Task: estimate the DLPNO-CCSD(T)/CBS//B3LYP-D4 plus ωB97M-V/SMD solvation result for the aqueous cleavage of the Si-N bond of SiF3-N(SiH3)2 (a cluster model of silicon nitride) by OH⁻ (no further explicit waters, etchant at 1 mol/L, associative path) (remark: this method missed its lab check; no saddle was found, so a constrained structure stands in for it; with so few waters the separated reactants lie too high, so the etchant seems too reactive).
Answer: Gibbs free energy of the first transition state (Si-O bond formation) relative to the separated reactants at 25 °C 27.4 kJ mol⁻¹

Task: estimate the r2SCAN-D4/SMD//B3LYP-D4 result for the aqueous cleavage of the Si-O bond of Si(OH)3-OC2H5 (a cluster model of deposited SiO2) by water (helped by H3PO4) (3 further explicit waters, etchant at 1 mol/L, associative path) (remark: this method missed its lab check; in ωB97M-V/SMD it lies below a neighboring minimum, so is no barrier from that side).
Answer: Gibbs energy of activation for TS1 measured from the separated reactants (Si-O formation and H transfer, 25 °C) 50.9 kJ mol⁻¹ and Gibbs free energy of TS3 (Si-O bond cleavage) relative to the separated reactants at 25 °C 60.7 kJ mol⁻¹

Q: What does ωB97M-V/C-PCM//B3LYP-D4 give for the aqueous cleavage of the Si-O bond of SiF3-OAl(OH)3⁻ (a cluster model of a silicate of Al) by F⁻ (3 further explicit waters, etchant at 1 mol/L, associative path) (remark: this method missed its lab check; in ωB97M-V/SMD it lies below a neighboring minimum, so is no barrier from that side; continuum solvation is poor at so high a charge; includes the metal's uptake of water; the metal may hold too few waters; forms with a further bridge, which can be much lower, were left out)?
A: The Gibbs free energy of the first transition state (Si-F bond formation) relative to the separated reactants at 25 °C is 35.9 kJ mol⁻¹.

Task: estimate the r2SCAN-D4/SMD//B3LYP-D4 result for the cleavage of the Si–N bond by aqueous HF₂⁻ in the SiF₃-NHCH₃ cluster model of SiCN (3 further explicit waters, etchant at 1 mol/L, associative path) (remark: this method missed its lab check; no saddle was found, so a constrained structure stands in for it; in ωB97M-V/SMD it lies below a neighboring minimum, so is no barrier from that side).
Answer: Gibbs free energy of the first transition state (Si-F bond formation) relative to the separated reactants at 25 °C 21.5 kJ mol⁻¹

Task: estimate the r2SCAN-D4/SMD//B3LYP-D4 result for the aqueous reaction Si(NH₂)F₂-NHSiH₃ + F⁻ + NH₄⁺ (Si–N cleavage, silicon nitride cluster model) (3 further explicit waters, etchant at 1 mol/L, its parts already together, associative path) (remark: this method missed its lab check; the vibrations don't confirm a saddle).
Answer: Gibbs free energy of the first transition state (Si-F bond formation) relative to the separated reactants at 25 °C 25.2 kJ mol⁻¹

Q: What does PBE0-D3(BJ)/SMD//B3LYP-D4 give for the aqueous cleavage of the In-O bond of In(OH)2(H2O)-OZn(OH)(H2O)2 (a cluster model of an oxide of In, Ga, Zn or Sn, such as IGZO or ITO) by H2O2 (keeping its O-O bond) (3 further explicit waters, etchant at 1 mol/L, a path on which the metal first binds the new group) (remark: this method missed its lab check; includes the metal's uptake of water; the metal may hold too few waters; forms with a further bridge, which can be much lower, were left out)?
A: The Gibbs free energy of the first transition state (In-O bond formation) relative to the separated reactants at 25 °C is 1.3 kJ mol⁻¹, the Gibbs free energy of the first intermediate (bond intact, new non-water ligand on the metal) relative to the separated reactants at 25 °C is 2.0 kJ mol⁻¹, the Gibbs energy of the 2nd intermediate with respect to the infinitely separated reactants at 25 °C (bond retained, new group other than water coordinated to the metal) is -9.1 kJ mol⁻¹, the Gibbs free energy of TS3 (In-O bond cleavage) relative to the separated reactants at 25 °C is 26.8 kJ mol⁻¹ and the product-complex free energy at 25 °C, referenced to the free reactants is 3.4 kJ mol⁻¹.

Q: What does ωB97M-V/SMD//B3LYP-D4 give for H₂O₂-mediated cleavage of the Ti–N bond in aqueous solution (O–O bond preserved, oxidised titanium nitride surface modelled as a TiF₃-NH₂ cluster) (3 further explicit waters, etchant at 1 mol/L, a path on which the metal first binds the new group) (remark: this method missed its lab check; no saddle was found, so a constrained structure stands in for it; includes the metal's uptake of water; the metal may hold too few waters)?
A: The Gibbs free energy of the first transition state (Ti-O bond formation) relative to the separated reactants at 25 °C is -70.8 kJ mol⁻¹.

Task: estimate the LC-ωPBE-D3(BJ)/SMD//B3LYP-D4 result for the aqueous cleavage of the Ge-O bond of GeH(GeH3)2-OH (a cluster model of germanium) by acid hydrolysis with H3O⁺ (3 further explicit waters, etchant at 1 mol/L, associative path) (remark: this method missed its lab check; no saddle was found, so a constrained structure stands in for it).
Answer: Gibbs free energy of the first transition state (Ge-O bond formation) relative to the separated reactants at 25 °C 23.3 kJ mol⁻¹ and Gibbs energy of the Ge–O cleavage transition state (TS2) at 25 °C measured from the reactants at infinite separation 27.1 kJ mol⁻¹

Q: What does ωB97M-V/SMD//B3LYP-D4 give for H₃PO₄-induced cleavage of the In-O bond in the In(OH)₂(H₂O)-OGa(OH)₂(H₂O) cluster model of an In, Ga, Zn or Sn oxide (e.g. IGZO or ITO), in aqueous solution (3 further explicit waters, etchant at 1 mol/L, a path on which the metal first binds the new group) (remark: this method missed its lab check; includes the metal's uptake of water; the metal may hold too few waters; forms with a further bridge, which can be much lower, were left out)?
A: The Gibbs free energy of the first transition state (In-O bond formation) relative to the separated reactants at 25 °C is -58.6 kJ mol⁻¹, the Gibbs energy with respect to the infinitely separated reactants of the intermediate with the bond intact and a new group other than water coordinated to the metal at 25 °C is -104.2 kJ mol⁻¹, the Gibbs energy of the In–O cleavage transition state (TS2) at 25 °C measured from the reactants at infinite separation is -60.6 kJ mol⁻¹ and the product-complex free energy at 25 °C, referenced to the free reactants is -94.1 kJ mol⁻¹.

Q: What does ωB97M-V/C-PCM//B3LYP-D4 give for the aqueous-phase reaction of H2O with Si(OH)₃-SiH(SiH₃)₂ (Si cluster model) that breaks the Si-Si bond (3 further explicit waters, in pure water, associative path) (remark: this method missed its lab check; in ωB97M-V/SMD it lies below a neighboring minimum, so is no barrier from that side)?
A: The Gibbs free energy of the first transition state (Si-O bond formation) relative to the separated reactants at 25 °C is 53.9 kJ mol⁻¹ and the ΔG(TS3, H transfer) vs. separated reactants at 25 °C is 51.2 kJ mol⁻¹.

Task: estimate the ωB97M-V/C-PCM//B3LYP-D4 result for the reaction of the F⁻ anion with Ge(OH)₂F–SiH₃ (model compound for SiGe) that cleaves the Ge–Si linkage in water (3 further explicit waters, etchant at 1 mol/L, associative path) (remark: this method missed its lab check).
Answer: Gibbs free energy of the first transition state (Ge-F bond formation) relative to the separated reactants at 25 °C 1.9 kJ mol⁻¹

Task: estimate the PBE0-D3(BJ)/SMD//B3LYP-D4 result for Ge silicate Ge-O scission by HF with H₃O⁺ (aqueous, cluster model GeF₃-OSi(OH)₃) (3 further explicit waters, etchant at 1 mol/L, its parts already together, associative path) (remark: this method missed its lab check; no saddle was found, so a constrained structure stands in for it).
Answer: Gibbs energy of activation for TS1 measured from the separated reactants (Ge-F formation and H transfer, 25 °C) 27.2 kJ mol⁻¹

Q: What does ωB97M-V/C-PCM//B3LYP-D4 give for the cleavage of the Mo–O bond by H₃PO₄ in water for the MoO₂(OH)-OMoO₂OH cluster model of MoO₃ (1 further explicit water, etchant at 1 mol/L, a path on which the metal first binds the new group) (remark: this method missed its lab check; includes the metal's uptake of water; the metal may hold too few waters; forms with a further bridge, which can be much lower, were left out)?
A: The Gibbs free energy of the first transition state (Mo-O bond formation) relative to the separated reactants at 25 °C is -9.2 kJ mol⁻¹, the Gibbs energy with respect to the infinitely separated reactants of the intermediate with the bond intact and a new group other than water coordinated to the metal at 25 °C is -32.7 kJ mol⁻¹, the G(TS2) − G(separated reactants) for Mo–O bond breaking with H transfer at 25 °C is 9.0 kJ mol⁻¹ and the product-complex free energy at 25 °C, referenced to the free reactants is 15.6 kJ mol⁻¹.

Task: estimate the r2SCAN-D4/SMD//B3LYP-D4 result for Si–Si bond rupture in aqueous medium with OH⁻ as the etching species (silicon represented by the cluster SiH₂(SiH₃)–SiH₃) (1 further explicit water, etchant at 1 mol/L, associative path) (remark: this method missed its lab check; the vibrations don't confirm a saddle; with so few waters the separated reactants lie too high, so the etchant seems too reactive).
Answer: Gibbs free energy of the first transition state (Si-O bond formation) relative to the separated reactants at 25 °C 32.4 kJ mol⁻¹

Task: estimate the ωB97M-V/SMD//B3LYP-D4 result for the Si–Si cleavage step in silicon wet etching by aqueous OH⁻ with N(CH₃)₄⁺ (cluster model SiH(SiH₃)F-SiH₃) (3 further explicit waters, etchant at 1 mol/L, its parts already together, associative path) (remark: this method missed its lab check; no saddle was found, so a constrained structure stands in for it; in ωB97M-V/SMD it lies below a neighboring minimum, so is no barrier from that side).
Answer: Gibbs energy of activation for TS1 measured from the separated reactants (Si-O formation and H transfer, 25 °C) 26.3 kJ mol⁻¹

Q: What does r2SCAN-D4/SMD//B3LYP-D4 give for the aqueous cleavage of the In-O bond of In(OH)2(H2O)-OIn(OH)2(H2O) (a cluster model of In2O3) by HF with H3O⁺ (3 further explicit waters, etchant at 1 mol/L, its parts already together, a path on which the metal first binds the new group) (remark: this method missed its lab check; includes the metal's uptake of water; the metal may hold too few waters; forms with a further bridge, which can be much lower, were left out)?
A: The Gibbs free energy of the first transition state (In-F bond formation) relative to the separated reactants at 25 °C is -105.8 kJ mol⁻¹, the free energy at 25 °C of the second activated complex (2 hydrogen transfers) relative to the sum of the individual reactant free energies is -109.6 kJ mol⁻¹, the Gibbs energy of the 2nd intermediate with respect to the infinitely separated reactants at 25 °C (bond retained, new group other than water coordinated to the metal) is -110.6 kJ mol⁻¹, the Gibbs free energy of TS3 (In-O bond cleavage) relative to the separated reactants at 25 °C is -105.9 kJ mol⁻¹ and the product-complex free energy at 25 °C, referenced to the free reactants is -126.6 kJ mol⁻¹.

Q: What does ωB97M-V/C-PCM//B3LYP-D4 give for the cleavage of the Ga–As bond by aqueous OH⁻ in the GaCl₂(H₂O)-AsH₂ cluster model of GaAs (3 further explicit waters, etchant at 1 mol/L, hydrolysis) (remark: this method missed its lab check; includes the metal's uptake of water; the metal may hold too few waters)?
A: The ΔG‡ of the first step (concerted Ga–O formation and Ga–As cleavage) measured from the separated reactants at 25 °C is 17.5 kJ mol⁻¹ and the relative Gibbs energy of the intermediate with respect to the separated reactants, with the bond broken and no new group other than water on the metal, at 25 °C is 5.0 kJ mol⁻¹.

Q: What does r2SCAN-D4/SMD//B3LYP-D4 give for the aqueous cleavage of the Ge-H bond of GeH2(SiH3)-H (a cluster model of SiGe) by NH2O⁻ (3 further explicit waters, etchant at 1 mol/L, associative path) (remark: this method missed its lab check; in ωB97M-V/SMD it lies below a neighboring minimum, so is no barrier from that side)?
A: The Gibbs free energy of the first transition state (Ge-O bond formation) relative to the separated reactants at 25 °C is 80.4 kJ mol⁻¹.

Q: What does LC-ωPBE-D3(BJ)/SMD//B3LYP-D4 give for the reaction of the F⁻ anion with SiH₂(OH)–SnH₃ (model compound for SiGeSn) that cleaves the Si–Sn linkage in water (3 further explicit waters, etchant at 1 mol/L, associative path) (remark: this method missed its lab check; no saddle was found, so a constrained structure stands in for it)?
A: The Gibbs free energy of the first transition state (Si-F bond formation) relative to the separated reactants at 25 °C is 42.2 kJ mol⁻¹.

Task: estimate the LC-ωPBE-D3(BJ)/SMD//B3LYP-D4 result for the reaction of the Cl⁻ anion with Ti(OH)₃–OTi(OH)₃ (model compound for TiO₂) that cleaves the Ti–O linkage in water (3 further explicit waters, etchant at 1 mol/L, a path on which the metal first binds the new group) (remark: this method missed its lab check; includes the metal's uptake of water; the metal may hold too few waters; forms with a further bridge, which can be much lower, were left out).
Answer: Gibbs free energy of the first transition state (Ti-Cl bond formation) relative to the separated reactants at 25 °C 45.9 kJ mol⁻¹, Gibbs energy with respect to the infinitely separated reactants of the intermediate with the bond intact and a new group other than water coordinated to the metal at 25 °C 20.9 kJ mol⁻¹ and Gibbs energy of the Ti–O cleavage transition state (TS2) at 25 °C measured from the reactants at infinite separation 36.8 kJ mol⁻¹

Q: What does PBE0-D3(BJ)/SMD//B3LYP-D4 give for the splitting of the silicon–chlorine bond of Si(SiH₃)₃–Cl (a cluster mimicking silicon etched with a halogen) by OH⁻ in water (4 further explicit waters, etchant at 1 mol/L, associative path) (remark: this method missed its lab check; no saddle was found, so a constrained structure stands in for it)?
A: The Gibbs free energy of the first transition state (Si-O bond formation) relative to the separated reactants at 25 °C is 34.7 kJ mol⁻¹.

Q: What does r2SCAN-D4/SMD//B3LYP-D4 give for H₃O⁺-mediated hydrolysis of the Si–O bond of SiH₃-OH in water (3 further explicit waters, etchant at 1 mol/L, associative path) (remark: this method missed its lab check; in ωB97M-V/SMD it lies below a neighboring minimum, so is no barrier from that side; probably too high, as the hydronium must stay beside the bond)?
A: The Gibbs energy of activation for TS1 measured from the separated reactants (Si-O formation and H transfer, 25 °C) is 36.7 kJ mol⁻¹ and the G(TS2) − G(separated reactants) for Si–O bond breaking with H transfer at 25 °C is 41.8 kJ mol⁻¹.

Task: estimate the LC-ωPBE-D3(BJ)/SMD//B3LYP-D4 result for the reaction of the F⁻ anion with GeH(SiH₃)₂–OH (model compound for SiGe) that cleaves the Ge–O linkage in water (3 further explicit waters, etchant at 1 mol/L, associative path) (remark: this method missed its lab check; no saddle was found, so a constrained structure stands in for it).
Answer: Gibbs free energy of the first transition state (Ge-F bond formation) relative to the separated reactants at 25 °C 64.2 kJ mol⁻¹

Task: estimate the PBE0-D3(BJ)/SMD//B3LYP-D4 result for the Ge-Si oxidation reaction of Ge(OH)F₂-SiH₃ (a molecular model of SiGe) with aqueous peroxyacetic acid (3 further explicit waters, etchant at 1 mol/L, multistep oxidation) (remark: this method missed its lab check; no saddle was found, so a constrained structure stands in for it).
Answer: Gibbs energy of the first transition state relative to the separated reactants (Si-O forms, Ge-Si breaks and 2 H transfers, 25 °C) 32.0 kJ/mol

Q: What does PBE0-D3(BJ)/SMD//B3LYP-D4 give for scission of the Si-O bond of SiH(CH₃)₂-OSiH₃ by acid hydrolysis with H₃O⁺ in aqueous medium, with SiH(CH₃)₂-OSiH₃ a cluster model of a silylated oxide or low-k film (3 further explicit waters, etchant at 1 mol/L, associative path) (remark: this method missed its lab check; in ωB97M-V/SMD it lies below a neighboring minimum, so is no barrier from that side; probably too high, as the hydronium must stay beside the bond)?
A: The Gibbs free energy of the first transition state (Si-O bond formation and 2 H transfers) relative to the separated reactants at 25 °C is 82.8 kJ mol⁻¹ and the Gibbs energy of the Si–O cleavage transition state (TS2) at 25 °C measured from the reactants at infinite separation is 71.8 kJ mol⁻¹.

Q: What does ωB97M-V/C-PCM//B3LYP-D4 give for the aqueous cleavage of the Si-C bond of SiF3-CH=CH2 (a cluster model of a low-k film, as made or after a plasma) by F⁻ (3 further explicit waters, etchant at 1 mol/L, associative path) (remark: this method missed its lab check; no saddle was found, so a constrained structure stands in for it; in ωB97M-V/SMD it lies below a neighboring minimum, so is no barrier from that side)?
A: The Gibbs free energy of the first transition state (Si-F bond formation) relative to the separated reactants at 25 °C is 36.3 kJ mol⁻¹.

Task: estimate the ωB97M-V/C-PCM//B3LYP-D4 result for the breaking of the germanium-germanium bond in GeH(GeH₃)(OH)-GeH₃ (a molecular model of germanium) by the NH₂O⁻ ion in water (3 further explicit waters, etchant at 1 mol/L, associative path) (remark: this method missed its lab check; no saddle was found, so a constrained structure stands in for it).
Answer: Gibbs free energy of the first transition state (Ge-O bond formation) relative to the separated reactants at 25 °C 30.4 kJ mol⁻¹

Task: estimate the PBE0-D3(BJ)/SMD//B3LYP-D4 result for hydrolytic cleavage of the indium–phosphorus bond of the InP model compound In(OH)₂(H₂O)-PH₂ by H2O in an aqueous medium (no further explicit waters, etchant at 1 mol/L, hydrolysis) (remark: this method missed its lab check; includes the metal's uptake of water; the metal may hold too few waters).
Answer: G(TS1) − G(separated reactants), 2 H transfers, 25 °C 91.9 kJ mol⁻¹, ΔG of INT relative to isolated reactants at 25 °C (bond uncleaved, no new non-water ligand on the metal) 46.4 kJ mol⁻¹ and Gibbs energy of the In–P cleavage transition state (TS2) at 25 °C measured from the reactants at infinite separation 59.0 kJ mol⁻¹

Task: estimate the r2SCAN-D4/SMD//B3LYP-D4 result for the Si-C bond of SiF₃-C₂H₅ cleaved by water in aqueous solution (a cluster model of an as-made or plasma-treated low-k film) (3 further explicit waters, in pure water, associative path) (remark: this method missed its lab check; in ωB97M-V/SMD it lies below a neighboring minimum, so is no barrier from that side).
Answer: Gibbs free energy of the first transition state (Si-O bond formation) relative to the separated reactants at 25 °C 34.1 kJ mol⁻¹

Q: What does r2SCAN-D4/SMD//B3LYP-D4 give for the aqueous cleavage of the Si-N bond of Si(NH2)2(OH)-NHSiH3 (a cluster model of silicon nitride) by H3PO4 (1 further explicit water, etchant at 1 mol/L, associative path) (remark: this method missed its lab check; the vibrations don't confirm a saddle)?
A: The Gibbs energy of activation for TS1 measured from the separated reactants (Si-O formation and H transfer, 25 °C) is -4.8 kJ mol⁻¹.

Task: estimate the r2SCAN-D4/SMD//B3LYP-D4 result for the reaction in water in which H₂O₂, acting with HF, oxidizes the Ge–Si bond of GeH₃-SiH₃ (a molecular model of SiGe) (3 further explicit waters, etchant at 1 mol/L, its parts already together, multistep oxidation) (remark: this method missed its lab check; no saddle was found, so a constrained structure stands in for it; in ωB97M-V/SMD it lies below a neighboring minimum, so is no barrier from that side).
Answer: Gibbs free energy of the first transition state (Si-O bond formation) relative to the separated reactants at 25 °C 94.1 kJ mol⁻¹

Task: estimate the r2SCAN-D4/SMD//B3LYP-D4 result for the reaction of HF in water that breaks the Si-O bond of SiH(CH₃)₂-OSiH₃ (cluster model of a silylated oxide or low-k film) (3 further explicit waters, etchant at 1 mol/L, associative path) (remark: this method missed its lab check; in ωB97M-V/SMD it lies below a neighboring minimum, so is no barrier from that side).
Answer: Gibbs free energy of the first transition state (Si-F bond formation and 2 H transfers) relative to the separated reactants at 25 °C 73.2 kJ mol⁻¹